First-principles data

(Ga0.95Al0.05)2Se3 [Cc], random mixed crystal by r2SCAN → enthalpy of formation -0.72 eV per atom
TiZrInN [P63/mmc], random mixed crystal by r2SCAN → enthalpy of formation -1.18 eV per atom
BaPtGe1.5Si1.5 [I4mm], random mixed crystal by r2SCAN → enthalpy of formation -0.66 eV per atom
Cu2Te2Se5 [C2/m] by r²SCAN+rVV10 → enthalpy of formation -0.01 eV per atom
Sc0.233Mg0.767S [Fm-3m], random mixed crystal by r2SCAN → enthalpy of formation -1.72 eV per atom
Ba3VNbO8 [R-3m], random mixed crystal by r2SCAN → enthalpy of formation -3.15 eV per atom
Zr5ZnSn0.667Sb2.333 [P63/mcm], random mixed crystal by r2SCAN → enthalpy of formation -0.78 eV per atom
CeSi2P6 [Cmc21] by r2SCAN → enthalpy of formation -0.54 eV per atom